Computed values

Q: What does ωB97M-V//r2SCAN+rVV10 give for the reaction SnCl4 → SnCl3* + Cl* (opening one of the surface's Si-Si bonds) on Si(100)-(2×1):H with one H per dimer atom (1.18 nm² cell) (remark: not checked against measurements; other bonds change too)?
A: The ΔE, separated reactants → adsorbed products is -1.07 eV.

Task: estimate the RPBE on rescaled PBEsol geometries result for the step along [1-11] on the (110) surface of MoSi2 (C11b structure, unreconstructed, one layer high, from the vicinal (3 2 -1) surface with terraces 9.8 Å wide, third lowest-energy edge termination in PBEsol at midway chemical potentials, whose least coordinated atom is Mo with 5 neighbours, with 1 fewer Si atom per period than the crystal and its terraces would have) (remark: such dipoles came out smaller than the few measured ones).
Answer: step-induced dipole moment μ per edge repeat (μ > 0 lowers the work function) 0.430 D

Task: estimate the HSE06-D3(BJ)//r2SCAN+rVV10 with a ωB97M-V cluster correction result for the etch step (*O)2SiCl2 + Cl2(g) → (*O)SiCl3 + *OCl (Cl2 breaking the Si-O back bond) on hydroxylated α-quartz SiO2(0001) (9.7 geminal silanols/nm²) (1.44 nm² cell) (remark: r2SCAN+rVV10 missed its lab check on barriers; a lower path may exist).
Answer: Ea (from the adsorbed state) 3.22 eV, transition-state energy relative to the separated reactants 2.96 eV, energy barrier for the reverse reaction 0.63 eV and effective barrier (largest energy rise from an earlier to a later state along the pathway) 3.22 eV

Q: What does r2SCAN+rVV10 + harmonic transition-state theory on rescaled r2SCAN geometries and vibrations give for diffusion of interstitial Cl in Al3Ru2 (space group I4/mmm, tetragonal) (in the slowest direction, along [001]) (remark: not checked against measurements; most of the impurity would be trapped at vacancies, so a measured diffusivity would be lower; reaching this path from the most stable site may cost more)?
A: The base-10 logarithm of the diffusivity D (m²/s) at 100 °C is -45.5, the base-10 logarithm of the diffusivity D (m²/s) at 400 °C is -27.7, the base-10 logarithm of the diffusivity D (m²/s) at 800 °C is -19.5, the effective activation energy of diffusivity, −kB d(ln D)/d(1/T), at 400 °C is 2.94 eV and the log10 of the diffusion pre-exponential factor D0 (m²/s) at 400 °C is -5.7.

Task: estimate the PBE0-D3(BJ)//ωB97X-D3(BJ) result for W(C6H6)(CO)2⁻ formation through loss of neutral CO in DEA to gaseous W(C6H6)(CO)3 (remark: not checked against measurements).
Answer: Eth (thermochemical, 0 K) 1.31 eV

Q: What does HSE06 give for monoclinic (P21/c) HfO2 with Y on 6.25% and Gd on 6.25% of cation sites and compensating vacancies on 3.12% of O sites (stress-free, one quasi-random Hf28Y2Gd2O62 cell) (remark: not checked against measurements; 4f levels left out)?
A: The calculated electronic band gap (counting any defect levels) is 5.32 eV.

Q: What does scalar-relativistic Hartree-Fock give for an isolated pair of neutral Be and N atoms (lowest electronic state found, relative to the separate atoms) (remark: not checked against measurements)?
A: The interaction energy at a separation of 1.2 Å is 2.048 eV and the interaction energy at a separation of 1.3 Å is 0.347 eV.

Task: estimate the optB88-vdW//r2SCAN+rVV10 result for (cyclopentadienyl)tris(dimethylamido)hafnium adsorbed on a full inhibitor layer of aniline (bound by aniline + OH* → C6H6N* + H2O; 4.2 per nm²), less one molecule per cell, on non-crystalline HfO2 with 6.7 surface OH groups per square nanometer (1.19 nm² cell) (remark: not checked against measurements; one patch of a glass that a learned potential made).
Answer: energy of molecular adsorption, with negative values meaning bound -1.07 eV

Q: What does LDA give for the perovskite phase of LaAlO3 ((110) film at -2% biaxial strain, space group Imma, pseudocubic axes a ≤ b) (remark: the same calculation in r2SCAN+rVV10 missed its lab check; r2SCAN+rVV10 missed a lab check of how strain shifts anatase's soft mode)?
A: The soft TO mode frequency for E ∥ a is 198 1/cm, the polar soft-mode frequency ωSM along b is 198 1/cm, the frequency of the c-polarised soft phonon is 200 1/cm, the fraction of the a-axis ionic permittivity due to the soft mode is 0.37, the b-axis soft-mode contribution normalized to the b-axis ionic dielectric constant is 0.37 and the fractional soft-mode contribution to ε_ion along c is 0.75.

Task: estimate the r2SCAN result for F incorporated on the C sublattice complexed with a C vacancy in 4H-silicon carbide (space group P6_3mc, hexagonal) (in its lowest form at each charge) (remark: not checked against measurements).
Answer: relaxation volume for q = +1, EF at the VBM 3.5 Å³, relaxation volume (charge state +1, electron reservoir at the CBM) 3.9 Å³, dE_f/dε_∥ ((001) biaxial strain, tension positive, charge state +1, EF = E_VBM) 69 meV/%, lowest slope of formation energy vs. tensile strain among defect orientations, uniaxial stress along [100], charge +1, Fermi level at the valence band maximum -58 meV/% and max ∂E_form/∂ε for [100] uniaxial stress, tension positive, maximum taken over orientations, charge state q = +1, εF = VBM 199 meV/%

Task: estimate the optB88-vdW//rev-vdW-DF2 result for the reaction Ir(EtCp)(CO)2* → Ir(EtCp)(CO)* + CO* on Ir(111) (remark: the same calculation in rev-vdW-DF2 missed its lab check).
Answer: forward barrier Ea,fwd, referenced to the adsorbed reactant 0.15 eV and transition-state energy relative to the gas-phase reactant -3.43 eV

Q: What does PBEsol + Boltzmann transport with a constant relaxation time give for CsCl-type CaTl (space group Pm-3m) (r2SCAN structure) (remark: the same calculation in r2SCAN missed its lab check on Hall coefficients for a constant mean free path)?
A: The weak-field ordinary Hall coefficient at 295 K is 0.454 ×10⁻¹⁰ m³/C.

Q: What does r2SCAN+rVV10 give for a surface Mo atom (bonded to 10 Mo, and to Cl of the adsorbate; level with the adsorbate-free surface's top heavy atom; one of 5 alike) beside the adsorbed product of the step TiCl4 → TiCl3* + Cl* on pristine Mo(110) (coverage 0.89 per nm²) (remark: the product may have lower forms)?
A: The min. Mo-Mo bond distance is 2.67 Å, the longest Mo–Mo bond length is 3.19 Å and the surface–adsorbate Mo–Cl bond length is 2.87 Å.

Task: estimate the HSE06 on r2SCAN+rVV10 geometries result for P4mm-BaTiO3 (bulk crystal) (stress-free) (remark: not checked against measurements).
Answer: calculated electronic band gap 3.33 eV

Task: estimate the HSE06 ΔSCF result for a Si atom (bonded to 3 O at 1.63 to 1.64 Å and 1 Si at 2.27 Å; 1.1 Å from the defect's centre; 0.3 Å into the Si0.75Ge0.25 from the interface) at a regular Si-Si bond (charge 0; 1.4 Å into the Si0.75Ge0.25 from the interface) in a stack of SiO2 on the (001) surface of Si0.75Ge0.25 constrained in plane to the silicon lattice (remark: atoms' shifts narrowly missed their lab check; one small model of the interface; the alloy is an ordered stand-in; atoms move off their sites; the frozen core made Si's shifts 12% too large in test molecules).
Answer: Si 2p binding energy shift referenced to the average in the interior of defect-free Si0.75Ge0.25 2.61 eV

Q: What does scalar-relativistic PBE0 give for a two-atom system of uncharged Cd and W in free space (lowest electronic state found, relative to the separate atoms) (remark: not checked against measurements; lacks spin-orbit coupling, which matters here)?
A: The interaction energy at a separation of 1.8 Å is 10.39 eV, the interaction energy at a separation of 2 Å is 4.380 eV, the interaction energy at a separation of 2.2 Å is 1.510 eV, the interaction energy at a separation of 2.4 Å is 0.196 eV and the interaction energy at a separation of 2.6 Å is -0.339 eV.

Task: estimate the r2SCAN result for an interstitial Cl atom in alpha-beryllium oxide.
Answer: Bader charge on Cl for defect charge state q = +2 0.45 e

Task: estimate the r2SCAN result for an extra Al atom in amorphous La2Si2O7 (charge +3, Fermi level at mid-gap, mean over cells' lowest sites) (remark: not checked against measurements; a learned potential made the glass).
Answer: heat of solution relative to bulk Al -3.14 eV and solution energy relative to a free Al atom -6.73 eV

Task: estimate the rev-vdW-DF2 result for Al/Sc-terminated Al3Sc(111) with adsorbed ScHBr2.
Answer: scandium–hydrogen bond length in the adsorbate 2.06 Å

Task: estimate the RPBE//rev-vdW-DF2 result for the reaction SiHCl3* → SiCl3* + H* on Ru(0001) (remark: it probably has a faster way to split; the saddle is mainly another motion than the bond's breaking; the top lies below the separated reactants or products).
Answer: transition-state energy relative to the gas-phase reactant 0.51 eV

Task: estimate the rev-vdW-DF2//r2SCAN+rVV10 result for the etch reaction Cu(s) + HBr(g) + PMe3(g) → CuBr(PMe3)(g) + 0.5 H2(g) of bulk-phase Cu (space group Fm-3m) (remark: only r2SCAN+rVV10 has a lab check's verdict).
Answer: overall reaction energy per atom removed -0.46 eV

Q: What does r2SCAN give for an In atom (bonded to 6 O; to 7 O without the defect; 2.24 Å from the defect) at an O vacancy (charge +2; the missing O was bonded to 3 In and 1 Zn; nearest metals In at 2.2 Å, In at 2.3 Å, In at 2.6 Å, Zn at 2.7 Å and Ga at 3.1 Å) in a-InGaZnO4 model prepared by cooling at 3 K/ps (remark: not checked against measurements; a learned potential made the glass; without the cell's charged background, about 0.2 eV higher per unit of positive charge; with the core hole its sign may differ)?
A: The initial-state In 1s core-level binding energy shift relative to the In average in the defect-free film is 0.31 eV and the defect-induced initial-state shift in the In 1s binding energy of the same atom is 0.58 eV.

Task: estimate the ωB97M-V//ωB97X-D3(BJ) result for gaseous Ga(iPr) (name: isopropylgallium) (remark: not checked against measurements).
Answer: adiabatic ionization energy 7.04 eV

Q: What does HSE06 + one-dimensional multiphonon theory give for a Ga vacancy in CuAu-I ordered In0.5Ga0.5As (space group P-4m2, tetragonal) (net spin 1 μB at charge -2 and 0 μB at charge -3) (remark: depends on where the coupling is taken; such values missed their lab check badly, and real capture can be far faster)?
A: The electron capture cross section by direct multiphonon emission at 300 K for the defect in charge state -2 is 2.9e-18 cm², the electron capture cross section by direct multiphonon emission at 150 K for the defect in charge state -2 is 1.2e-18 cm², the electron capture cross section by direct multiphonon emission at 450 K for the defect in charge state -2 is 3.6e-18 cm², the nonradiative electron capture coefficient at 300 K, direct multiphonon emission, for a center initially in charge state -2 is 1.7e-10 cm³/s and the Ea of the electron capture cross section around 300 K, defect initially in charge state -2 is 0.02 eV.